La2O5Si (C2/c) by r2SCAN meta-GGA => effective mass of electrons 1.30 m_e